DFT-PBEsol run on Ba2SrHf3O9 (P2/m), neutral Hf vacancy (site 1 of 2), 30-atom cell, from the pure elements finished: formation energy = 17.47 eV
DFT-PBE run on CuAu-I-type GaSb0.5As0.5, Sb(i)^{0}, 32-atom supercell, elemental reference states finished: formation energy = 2.84 eV